DFT results

Ca3ZnIn4N4 (I4mm)
functional: r2SCAN meta-GGA
ΔH$_{f}$: -0.42 eV per atom

Cu$_{2}$SiO$_{3}$ (No. 36)
functional: r2SCAN meta-GGA
remark: doubtful: it relaxed to a cell whose proportions differ from the given one's by over 8%
ΔH$_{f}$: -1.62 eV per atom

In$_{2}$Ga$_{6}$AsPBi$_{6}$ (No. 44)
functional: PET-OMat-S (machine-learned potential)
ΔH$_{f}$: -0.02 eV per atom

Lu$_{6}$PS$_{4}$ (No. 63)
functional: r2SCAN meta-GGA
ΔH$_{f}$: -1.83 eV per atom

Fe$_{6}$CoPt (No. 123)
functional: PET-OMat-S (machine-learned potential)
ΔH$_{f}$: -0.06 eV per atom

LaYRu$_{2}$Si$_{2}$ (No. 99)
functional: r2SCAN meta-GGA
ΔH$_{f}$: -0.86 eV per atom

HfTaSe$_{2}$Te$_{2}$ (No. 8), isolated sheet, 1 layer
functional: optB86b-vdW
remark: doubtful: it includes the strain energy of another functional's geometry
ΔH$_{f}$: -0.68 eV per atom

MnFeNi$_{2}$ (No. 47)
functional: DFT (PBEsol)
remark: not the ground state
ΔH$_{f}$: 0.01 eV per atom